Calculated properties

According to r²SCAN+SOC, Ca₂YCu₉ intermetallic (C2/m, no. 12) has a DOS near EF (about ±0.4 eV) of 0.482 states/eV per atom.

At the r2SCAN level, a neutral scandium vacancy defect (Vac_Sc) in Al₃Cu₂HfNiSc₂ (Cm, no. 8) (supercell of 27 atoms) shows a DOS near EF (about ±0.4 eV) of 0.562 states/eV per atom.

At the r2SCAN level, a neutral Sb-on-Sn antisite in Sc5Sn2Sb (I4/mcm) (32-atom cell) shows a DOS near EF (about ±0.4 eV) of 1.063 states/eV per atom.

At the MS-B86bl level, barium silver gallium germanide (BaAg₂GaGe) (P4/nmm, no. 129) shows a DOS near EF (about ±0.4 eV) of 0.529 states/eV per atom.

At the SG4 level, Ag₂S₆TeV₃ (P6̄2m, no. 189) shows a DOS near EF (about ±0.4 eV) of 0.448 states/eV per atom.

According to LDA, manganese rhodium silicide (MnRhSi) (Pnma, no. 62) has a DOS near EF (about ±0.4 eV) of 0.596 states/eV per atom, a spin polarization P close to the Fermi level of -27.32 % and a maximum local spin moment of 3.242 μB.

According to LAK, NaCl-type GaSb has a DOS near EF (about ±0.4 eV) of 0.505 states/eV per atom.

According to r²SCAN+SOC, tungsten substituting for molybdenum (W_Mo) (next to 5 Ge and 4 Si) in Ge₆Mo₃Si₂Ta (Pm, no. 6) (substituted fraction x = 1/6) has a DOS near EF (about ±0.4 eV) of 0.209 states/eV per atom.

At the OFR2 level, B2 YbZn (Pm3̄m, no. 221) shows a DOS near EF (about ±0.4 eV) of 0.549 states/eV per atom.

At the HISS level, SrIn₅ intermetallic (P6/mmm, no. 191) (remark: doubtful) shows a DOS near EF (about ±0.4 eV) of 0.492 states/eV per atom.

According to rev-vdW-DF2, a neutral hafnium vacancy defect (Vac_Hf) (14-fold site) in Hf₅Fe₂Au intermetallic (I4/mcm, no. 140) (supercell of 32 atoms) has a DOS near EF (about ±0.4 eV) of 0.884 states/eV per atom.

At the HSE06 level, S₇SeSn₂W₂ (Cm, no. 8) shows a DOS near EF (about ±0.4 eV) of 0.218 states/eV per atom.

At the HSE06 level, germanium substituting for indium (Ge_In) (site 2 of 3) in Ag₂In₅ intermetallic (I4/mmm, no. 139) (substituted fraction x = 1/25) shows a DOS near EF (about ±0.4 eV) of 0.343 states/eV per atom.

According to r2SCAN, Nb₂VPt intermetallic (P4₂/mmc, no. 131) has a DOS near EF (about ±0.4 eV) of 0.909 states/eV per atom, a spin polarization P close to the Fermi level of 11.27 % and a maximum local spin moment of 0.836 μB.

According to HSE06, In3BiTe4 (I4/mmm) has a DOS near EF (about ±0.4 eV) of 0.416 states/eV per atom.

According to HSE06, lead substituting for gallium (Pb_Ga) in zinc gallium oxide (Zn₃GaO₄) (I4̄2m, no. 121) (substituted fraction x = 1/4) has a DOS near EF (about ±0.4 eV) of 0.074 states/eV per atom.

At the HSE06 level, a neutral oxygen vacancy defect (Vac_O) in scandium titanium tin oxide (Sc₂Ti₂Sn₂O) (I4/mmm, no. 139) (supercell of 35 atoms) shows a DOS near EF (about ±0.4 eV) of 0.684 states/eV per atom.

According to r2SCAN, rock-salt CeO has a DOS near EF (about ±0.4 eV) of 1.707 states/eV per atom.

According to optB88-vdW, CaCuIn₄ intermetallic (P2₁/m, no. 11) has a DOS near EF (about ±0.4 eV) of 0.309 states/eV per atom.

At the PBEsol level, Bi₂GeTeY₄ (P2/m, no. 10) shows a DOS near EF (about ±0.4 eV) of 0.236 states/eV per atom.

According to vdW-DF3-opt1, bismuth substituting for tantalum (Bi_Ta) (7-fold site) in tantalum boride (Ta₃B₄) (Immm, no. 71) (substituted fraction x = 1/15) has a DOS near EF (about ±0.4 eV) of 0.286 states/eV per atom.

According to r2SCAN, Ba₄ZnAl intermetallic (P4/mmm, no. 123) has a DOS near EF (about ±0.4 eV) of 0.886 states/eV per atom.

According to PBEsol, GeS₂Sc₆Te₃ (C2, no. 5) has a DOS near EF (about ±0.4 eV) of 0.476 states/eV per atom, a Voigt–Reuss–Hill shear modulus of 45.04 GPa, a Young's modulus (Voigt–Reuss–Hill average) of 113.6 GPa, a max. Γ phonon freq. (computed cell) of 325.1 cm-1, an alloy formation enthalpy from the C2/m parent compounds Sc₆GeS₅ and Sc₆GeTe₅ of 43.25 meV atom⁻¹ and a Poisson's ratio (Voigt–Reuss–Hill average) of 0.261.

According to PBEsol, Co substituting for Fe in RuFeSi (Cmcm) (12.5% Co) has a DOS near EF (about ±0.4 eV) of 0.906 states/eV per atom, a spin polarization P close to the Fermi level of -21.36 %, a net spin magnetic moment per cell of 15.55 μB and a maximum local spin moment of 1.865 μB.

At the PBEsol level, GaIn₃SeTe₃ (P1, no. 1) shows a DOS near EF (about ±0.4 eV) of 0.407 states/eV per atom.

According to r²SCAN-L, PdAg₅Sn₂ intermetallic (P3m1, no. 156) has a DOS near EF (about ±0.4 eV) of 0.336 states/eV per atom.

According to PBEsol, IrCu₂Al₄ intermetallic (Cmmm, no. 65) has a DOS near EF (about ±0.4 eV) of 0.221 states/eV per atom.

According to PBEsol, bismuth substituting for tin (Bi_Sn) (site 3 of 3) in tin selenide (Sn₅Se₇) (C2/m, no. 12) (x_Bi = 20%) has a DOS near EF (about ±0.4 eV) of 0.340 states/eV per atom.

At the PBEsol level, a neutral strontium vacancy defect (Vac_Sr) in strontium magnesium phosphide (Sr₃MgP) (Pm3̄m, no. 221) (supercell of 40 atoms) shows a DOS near EF (about ±0.4 eV) of 0.884 states/eV per atom.

According to optB88-vdW, potassium substituting for strontium (K_Sr) in strontium silver silicide (SrAgSi) (P6₃/mmc, no. 194) (substituted fraction x = 1/8) has a DOS near EF (about ±0.4 eV) of 0.716 states/eV per atom.

According to SG4, zinc substituting for nickel (Zn_Ni) in SrNiCu₂Ga₄ intermetallic (R3̄m, no. 166) (substituted fraction x = 1/4) has a DOS near EF (about ±0.4 eV) of 0.340 states/eV per atom.

According to BLYP, Nb2W4Mo3 (P-3m1) has a DOS near EF (about ±0.4 eV) of 0.514 states/eV per atom.